Calculated properties

- ZB AlN containing 8.33% antimony (cation basis), no applied stress, one SQS realization with cell contents Al44Sb4N48: HSE06 on r2SCAN+rVV10 geometries (remark: not checked against measurements) valence band top measured from that of the wurtzite phase, using anion alignment 0.26 eV, E_CBM − E_CBM(wurtzite), aligned at the anions -0.37 eV
- HfO4Si (I4_1/amd), point defect Co_Hf, charge -2, spin 3/2, about Cs symmetry, nucleus: O with 1 Si at 1.60 Å, 1 Co at 2.05 Å and 1 Hf at 2.16 Å, 2.05 Å from the atom with the most spin: DD-PBE0 on HSE06 geometries (remark: the sign means little, as η is near 1) e²qQ/h for ¹⁷O 2.78 MHz
- the reaction Ir(hfac)(CO)2* → Ir(hfac)(CO)* + CO* on Ir(111) precovered with 5.6 CO per nm², 1.61 nm² cell, hfac: hexafluoroacetylacetonate: optB88-vdW//rev-vdW-DF2 (remark: the same calculation in rev-vdW-DF2 missed its lab check on clean surfaces' barriers) ETS − EIS, with the adsorbed reactant as initial state 0.21 eV, transition-state energy relative to the gas-phase reactant -1.39 eV, difference in gas-referenced transition-state energy between the covered and clean surfaces (covered − clean) 1.15 eV
- hydroxylated anatase TiO2(001) surface (4.7 terminal OH/nm²), surface Ti atom (bonded to 6 O; 1.5 Å below the adsorbate-free surface's top heavy atom) beside intact adsorbed MoF6, adsorbed at an areal density of 0.78/nm²: r2SCAN on r2SCAN+rVV10 geometries (remark: the real surface's full reconstruction is left out; at best metastable, as a reacted form is lower) Bader atomic charge q(Ti) in the electronic ground state 2.35 e, Q_Bader of Ti (final state, incl. core-hole charge) 2.15 e